Computed values

α-cristobalite SiO<sub>2</sub>(101) slab with single (Q3) silanols at a coverage of 4.9 nm⁻², surface O atom (bonded to H and Si, and to Hf of the adsorbate; level with the adsorbate-free surface's top heavy atom) beside the adsorbed product of the step O-Hf(NEtMe)3* + iPrOH → O-Hf(NEtMe)2(OiPr)* + HNEtMe (earlier: Hf(NEtMe)4 binds at O-H and loses NEtMe as HNEtMe), at a coverage of 0.61/nm²
functional: PBEsol ΔSCF on r2SCAN+rVV10 geometries
remark: its lab check passed, but had no case like this; the product may have lower forms
oxygen 1s ionisation energy referred to the adsorbate-free surface's vacuum level after calibration against a single measured line: 538.68 eV
O 1s BE shift from the substrate signal: 0.74 eV

hydroxylated α-Al<sub>2</sub>O<sub>3</sub>(0001) (15.3 bridging OH/nm²), surface O atom (bonded to H and 2 Al, and to Al of the adsorbate; donating 2 H bonds to O; level with the adsorbate-free surface's top heavy atom) beside intact adsorbed AlMe, at a coverage of 0.73/nm²
functional: HSE06 ΔSCF on r2SCAN+rVV10 geometries
remark: its lab check passed, but had no case like this; at best metastable, as a reacted form is lower; a bond of the surface opens
oxygen 1s ionisation energy referred to the adsorbate-free surface's vacuum level after calibration against a single measured line: 535.60 eV
O 1s BE shift from the substrate signal: 1.44 eV

OH-terminated m-HfO<sub>2</sub>(-111) (terminal OH: 2.3 nm⁻², bridging OH: 2.3 nm⁻²), surface O atom (bonded to 2 Hf, and to Hf of the adsorbate; 0.6 Å below the adsorbate-free surface's top heavy atom) beside the adsorbed product of the step O-HfBr3* + H2O → O-HfBr2(OH)* + HBr (earlier: HfBr4 binds at O-H and loses Br as HBr), at a coverage of 0.76/nm²
functional: r2SCAN ΔSCF on r2SCAN+rVV10 geometries
remark: its lab check passed, but had no case like this; the product may have lower forms
oxygen 1s ionisation energy referred to the adsorbate-free surface's vacuum level after calibration against a single measured line: 535.33 eV
O 1s BE shift from the substrate signal: 0.12 eV
initial-state O 1s chemical shift referenced to the substrate signal: 0.05 eV
relaxation contribution to the O 1s chemical shift with respect to the substrate peak: 0.07 eV